formula & space group & method & result \\
\hline
AuZn$_{7}$ & No. 225 & r²SCAN & calculated fundamental gap including spin–orbit effects 0.00 eV \\
MnPa2SeS4 & C2/m & r²SCAN & largest sphere-integrated spin magnetic moment 4.29 μ_B \\
Ca$_{2}$Pt & No. 225 & r²SCAN & CIELAB lightness L* 88; CIE a* -11; b* 9; colour coordinate C* (CIELAB) 14 \\
Rb$_{3}$La$_{2}$NpTe$_{6}$ & No. 12 & r2SCAN+rVV10 & principal EFG component V$_{zz}$ at the La site 2.03 ×10²¹ V/m²; EFG asymmetry parameter η at the La site 0.12; La quadrupolar coupling constant C$_{Q}$ (absolute value) 10.1 MHz; highest-frequency La NQR line 2.16 MHz \\
Y8GeSi3Te4 & R-3m & r2SCAN+rVV10 & CIELAB lightness L* 66; CIE a* 2; b* 3; colour coordinate C* (CIELAB) 4 \\
Li$_{2}$ZrI$_{6}$ & No. 148 & r2SCAN+rVV10 & electron effective mass m* 2.40 m0 \\
Sr2GaSn3 & Pmm2 & r²SCAN & per-atom electron population of the occupied Ga(4s) states 1.3; mean energy of the filled gallium 4s states measured from the Fermi level -6.66 eV; per-atom electron population of the occupied Ga(4p) states 2.5; mean energy of the filled gallium 4p states measured from the Fermi level -2.78 eV; per-atom electron population of the occupied Sn(5s) states 1.5; mean energy of the filled tin 5s states measured from the Fermi level -7.42 eV \\
SrMnTaO$_{5}$ & No. 15 & r2SCAN+U & average volume per atom 13.5 Å3/atom \\
Sc$_{3}$IrAg & No. 63 & r²SCAN & g(E$_{F}$) 0.58 per eV per atom \\
Ti$_{12}$Sn$_{3}$Bi & No. 47 & r²SCAN & per-atom electron population of the occupied Ti(3d) states 3.0; mean energy of the filled titanium 3d states measured from the Fermi level -1.39 eV; per-atom electron population of the occupied Sn(5s) states 1.4; mean energy of the filled tin 5s states measured from the Fermi level -8.39 eV; per-atom electron population of the occupied Sn(5p) states 3.4; mean energy of the filled tin 5p states measured from the Fermi level -3.10 eV \\
ZnGaAlSe$_{4}$ & No. 82 & r²SCAN & bulk/shear modulus ratio 1.62; longitudinal sound velocity 4.18 km s⁻¹; transverse speed of sound 2.43 km s⁻¹; average acoustic velocity 2.70 km s⁻¹; Debye temperature θ$_{D}$ 278 K; minimum lattice thermal conductivity 0.60 W/m-K \\
SrZn11Ga & C2/m & r²SCAN & Ga quadrupolar coupling constant C$_{Q}$ (absolute value) 9.56 MHz; highest-frequency Ga NQR line 5.09 MHz \\
C$_{16}$H$_{14}$Cl$_{2}$N$_{2}$O$_{2}$ & No. 2 & r2SCAN+rVV10 shifted to the HSE06 gap & static refractive index n(0) 1.96; electronic contribution to the dielectric constant 3.86; n(589 nm) 2.16; optical birefringence (λ → ∞) 0.810; birefringence at a wavelength of 589 nm 1.171; energy at which direct absorption first reaches 1 per micrometre 2.73 eV \\
Na$_{5}$AuSb$_{2}$ & No. 166 & r2SCAN+rVV10 shifted to the HSE06 gap & static refractive index n(0) 2.94; electronic contribution to the dielectric constant 8.67; n(589 nm) 3.68; optical birefringence (λ → ∞) 0.995; birefringence at a wavelength of 589 nm 1.761; energy at which direct absorption first reaches 1 per micrometre 1.56 eV \\
La$_{3}$Ir$_{4}$Ga$_{2}$ & No. 12 & r²SCAN & unscreened plasma energy of the conduction electrons 3.35 eV; minimum principal-axis bare plasma energy ħω_p,min 2.25 eV; lowest plasmon energy ħω_pl 12.50 eV; localised surface plasmon Q factor (−ε$_{1}$/ε$_{2}$) for 633 nm light 0.04; absorptance averaged over the solar spectrum in the opaque limit 43 %; daylight transmission at 10 nm thickness 25 % \\
Au$_{4}$Sn & No. 12 & r²SCAN & Fermi-level DOS projected onto Au 5d orbitals (per eV per Au atom) 0.075; Fermi-level DOS projected onto Sn 5s orbitals (per eV per Sn atom) 0.10; Fermi-level DOS projected onto Sn 5p orbitals (per eV per Sn atom) 0.40 \\
ordered YGa$_{2.5}$Al$_{0.5}$ & No. 139 & r²SCAN & mean atoms-in-molecules (AIM) charge on Y 1.44 e; mean atoms-in-molecules (AIM) charge on Ga -0.58 e; mean atoms-in-molecules (AIM) charge on Al 0.00 e \\
Sc12Co6Bi & Im-3 & r²SCAN & mean atoms-in-molecules (AIM) basin volume for Sc 13.8 Å3; mean atoms-in-molecules (AIM) basin volume for Co 24.1 Å3; mean atoms-in-molecules (AIM) basin volume for Bi 42.7 Å3 \\
MgGaBi & Pnma & HSE & calculated fundamental gap including spin–orbit effects 0.00 eV \\
Ag3Cl2F3 & Cm & r²SCAN & mean atoms-in-molecules (AIM) basin volume for Ag 17.6 Å3; mean atoms-in-molecules (AIM) basin volume for Cl 26.8 Å3; mean atoms-in-molecules (AIM) basin volume for F 15.0 Å3 \\
HfH$_{2}$Se & No. 160 & r²SCAN & electron effective mass m* 0.44 m0 \\
SbAsF$_{8}$ & No. 11 & r2SCAN+rVV10 & valence-band separation E$_{v1}$ − E$_{v2}$ 0.00 eV \\
Sr$_{2}$Pd$_{2}$Ge & No. 43 & r²SCAN & mean atoms-in-molecules (AIM) charge on Sr 1.33 e; mean atoms-in-molecules (AIM) charge on Pd -1.00 e; mean atoms-in-molecules (AIM) charge on Ge -0.66 e \\
MnAu4Al & C2/m & r²SCAN & Fermi-level DOS projected onto Mn 3d orbitals (per eV per Mn atom) 0.21; Fermi-level DOS projected onto Au 5d orbitals (per eV per Au atom) 0.052; Fermi-level DOS projected onto Al 3p orbitals (per eV per Al atom) 0.25 \\
CsLiPbF6 & P312 & r²SCAN & density-of-states mass of conduction electrons 1.2 m0; 300 K effective density of conduction-band states N$_{C}$ 3.5e+19 cm^-3; energy separation to the next conduction band 4.27 eV; effective mass of a hole (m*$_{h}$) 6.5 m0; density-of-states mass m$_{d}$* for holes 12 m0; N$_{v}$ at 300 K 1.1e+21 cm^-3 \\
Y$_{2}$Pt$_{4}$CuP$_{3}$ & No. 115 & r²SCAN & principal EFG component V$_{zz}$ at the Y site -1.33 ×10²¹ V/m²; EFG asymmetry parameter η at the Y site 0.97; principal EFG component V$_{zz}$ at the Cu site 0.80 ×10²¹ V/m²; EFG asymmetry parameter η at the Cu site 0.00; Cu quadrupolar coupling constant C$_{Q}$ (absolute value) 4.23 MHz; highest-frequency Cu NQR line 2.12 MHz \\
RbAlSiO$_{4}$ & No. 173 & r²SCAN & electron effective mass m* 0.48 m0 \\
Ba$_{2}$CaAu$_{3}$Sn$_{4}$ & No. 115 & r²SCAN & g(E$_{F}$) 0.43 per eV per atom \\
Ba$_{2}$Sr$_{3}$Ga$_{5}$Sn & No. 187 & r²SCAN & optical dielectric constant (real part, 633 nm) 3.4; imaginary part of the relative permittivity at 633 nm 18 \\
Ti$_{4}$PdN$_{2}$ & No. 63 & r²SCAN & reflectance at 450 nm 49 %; reflectance at 550 nm 50 %; reflectance at 633 nm 55 %; reflectance at 650 nm 55 % \\
Ag2Au3Zn2 & Immm & r²SCAN & average imaginary part of the interband relative permittivity (800–2500 nm) 33 \\
SrPbGeO$_{5}$ & No. 15 & HSE & calculated electronic band gap 2.82 eV \\